1. MoO2Cl adsorbed on Si-terminated Mo3Si(110) precovered with 17.7 Si per nm², 1.35 nm² cell: rev-vdW-DF2 (remark: this method missed its lab check on clean surfaces; the search may have missed a lower arrangement of the layer) binding energy to the surface (negative if bound) -3.65 eV
2. HfI4 adsorbed at the bare (-111) face of monoclinic HfO2, molecularly adsorbed at 0.76 per nm²: rev-vdW-DF2//r2SCAN+rVV10 (remark: not checked against measurements) ΔE_ads (negative means binding) -3.26 eV
3. HBr on H-terminated 4H-SiC(000-1), all top-layer C dangling bonds capped by H, molecularly adsorbed at 1.02 per nm²: rev-vdW-DF2//r2SCAN+rVV10 (remark: not checked against measurements) ΔE_ads (negative means binding) -0.16 eV
4. Mo(N(CH3)2)4 adsorbed on Si-terminated tetragonal MoSi2(112) precovered with 19.4 Mo per nm², 1.65 nm² cell: r2SCAN+rVV10//rev-vdW-DF2 (remark: the same calculation in rev-vdW-DF2 missed its lab check on clean surfaces) binding energy to the surface (negative if bound) -5.69 eV
5. TaCl5 on CH3-covered, Al-terminated Al3Ta(110) (CH3 coverage 7.2 nm⁻²), in-plane cell area 1.4 nm²: optB88-vdW//rev-vdW-DF2 (remark: the same calculation in rev-vdW-DF2 missed its lab check on clean surfaces; an adsorbed state may be short-lived; the layer has a lower arrangement that the search missed) binding energy to the surface (negative if bound) -0.63 eV
6. Rh(CH2CHCH2)3 on Rh(111): r2SCAN+rVV10//rev-vdW-DF2 (remark: the same calculation in rev-vdW-DF2 missed its lab check; the slab's lower magnetic state isn't used) binding energy to the surface (negative if bound) -2.25 eV
7. Co(CO)3(NO) adsorbed on the Si-terminated CoSi2(111) surface pre-covered by 5.4 Co nm⁻², in-plane cell area 1.12 nm²: RPBE//rev-vdW-DF2 (remark: the same calculation in rev-vdW-DF2 missed its lab check on clean surfaces; an adsorbed state may be short-lived; it may split as it lands) binding energy to the surface (negative if bound) -1.24 eV
8. Ti(NMe2)4 adsorbed on Ge(100)-(2×1), with one H on each dimer atom, coverage 0.78 per nm², intact: HSE06-D3//r2SCAN+rVV10 (remark: not checked against measurements) ΔE_ads (negative means binding) -0.80 eV
9. SiH(CH3)3 on acac-precovered Ir(111) (3.1 acac/nm²), 1.61 nm² cell, acac: acetylacetonate: r2SCAN+rVV10//rev-vdW-DF2 (remark: the same calculation in rev-vdW-DF2 missed its lab check on clean surfaces; the layer has a lower arrangement that the search missed; the search may have missed a lower arrangement of the layer) binding energy to the surface (negative if bound) -0.40 eV
10. CoCp(CO)2 adsorbed on fluorinated bixbyite In2O3(111), with 3.4 bridging F per nm², molecularly adsorbed at 0.56 per nm²: RPBE-D3//r2SCAN+rVV10 (remark: not checked against measurements) ΔE_ads (negative means binding) -0.74 eV
11. Hf(CH3O)(MeCp)2(CH3) adsorbed on Si-terminated HfSi(210) (axes b < c < a): rev-vdW-DF2 (remark: this method missed its lab check) binding energy to the surface (negative if bound) -1.90 eV, ΔE_f [Hf(s), CH4(g), H2O(g), H2(g) reference] 9.38 eV
12. MoF6 adsorbed on fluorinated rutile SnO2(110), with 4.7 terminal F and 4.7 bridging F per nm², coverage 0.78 per nm², intact: r2SCAN+rVV10 (remark: not checked against measurements; depends on the slab's thickness) ΔE_ads (negative means binding) -0.39 eV
13. AsH3 on GaN(0001) with 75% of top Ga sites capped by NH2 and 25% by NH3, molecularly adsorbed at 0.95 per nm²: r2SCAN+rVV10 (remark: not checked against measurements; the slab has an unscreened polarization field) ΔE_ads (negative means binding) -0.22 eV
14. Ni(dmap)2 adsorbed on Al-terminated Ni2Al3(10-11), dmap: 1-dimethylamino-2-propoxide: optB88-vdW//rev-vdW-DF2 (remark: the same calculation in rev-vdW-DF2 missed its lab check) binding energy to the surface (negative if bound) -5.60 eV, formation energy with Ni(s), CH4(g), H2O(g), NH3(g) and H2(g) as reference species 3.95 eV
15. H2O adsorbed on Si-terminated MnP-structured RhSi(011) (b < a < c) precovered with 12.6 Si nm⁻², in-plane cell area 1.58 nm²: optB88-vdW//rev-vdW-DF2 (remark: the same calculation in rev-vdW-DF2 missed its lab check on clean surfaces; the surface itself rearranges; the layer rearranges into a higher form than its reference, and a lower one may exist; the search may have missed a lower arrangement of the layer) binding energy to the surface (negative if bound) -0.45 eV, adsorption energy difference from the bare surface (positive if weaker) 0.18 eV
16. Cu(acac)2 adsorbed on Al/Cu-terminated η2-CuAl(001) (axes b < c < a), acac: acetylacetonate: optB88-vdW//rev-vdW-DF2 (remark: the same calculation in rev-vdW-DF2 missed its lab check) binding energy to the surface (negative if bound) -4.70 eV, ΔE_f [Cu(s), CH4(g), H2O(g), H2(g) reference] 6.82 eV
17. atomic Cl adsorbed on IrSi(011) (indexed with b < a < c, Si termination) pre-dosed to 5.1 OH per nm², in-plane cell area 1.57 nm²: r2SCAN+rVV10//rev-vdW-DF2 (remark: the same calculation in rev-vdW-DF2 missed its lab check on clean surfaces) binding energy to the surface (negative if bound) -2.89 eV, adsorption energy difference from the bare surface (positive if weaker) 0.91 eV
18. Si2H6 adsorbed on Ru(0001) precovered with 5.9 Cl per nm², 1.02 nm² cell: RPBE//rev-vdW-DF2 (remark: the same calculation in rev-vdW-DF2 missed its lab check on clean surfaces; an adsorbate has partly split; it may split as it lands) binding energy to the surface (negative if bound) -1.25 eV
19. InMe3 adsorbed on β-Si3N4(0001) with 6.0 Cl and 6.0 NH per nm², molecularly adsorbed at 0.67 per nm²: HSE06-D3//r2SCAN+rVV10 (remark: not checked against measurements; at best metastable, as a reacted form is lower in r2SCAN+rVV10) ΔE_ads (negative means binding) -0.52 eV
20. AlH2Cl adsorbed on Al-terminated D023-ZrAl3(110): r2SCAN+rVV10//rev-vdW-DF2 (remark: the same calculation in rev-vdW-DF2 missed its lab check) binding energy to the surface (negative if bound) -2.40 eV, formation energy with Al(s), HCl(g) and H2(g) as reference states -2.50 eV
21. SiF4 adsorbed on Si-terminated PtSi(011) (axes b < a < c) precovered with 10.1 Si per nm², in-plane cell area 1.58 nm²: RPBE//rev-vdW-DF2 (remark: the same calculation in rev-vdW-DF2 missed its lab check on clean surfaces) binding energy to the surface (negative if bound) 0.10 eV, adsorption energy difference from the bare surface (positive if weaker) 0.00 eV
22. SiMe3(NHSiMe3) adsorbed on bare wurtzite ZnO(10-10), molecularly adsorbed at 0.54 per nm²: RPBE-D3//r2SCAN+rVV10 (remark: not checked against measurements; at best metastable, as a reacted form is lower in r2SCAN+rVV10) ΔE_ads (negative means binding) -1.73 eV
23. adsorbed SiH2I2 on clean GaAs(110), molecularly adsorbed at 0.74 per nm²: RPBE-D3//r2SCAN+rVV10 (remark: the same calculation in r2SCAN+rVV10 missed its lab check; at best metastable, as a reacted form is lower in r2SCAN+rVV10) ΔE_ads (negative means binding) -0.75 eV
24. Mo(N(CH3)2)4 adsorbed on Mo(110) precovered with 5.7 CH3 per nm², in-plane cell area 1.75 nm²: RPBE//rev-vdW-DF2 (remark: the same calculation in rev-vdW-DF2 missed its lab check on clean surfaces) binding energy to the surface (negative if bound) 3.51 eV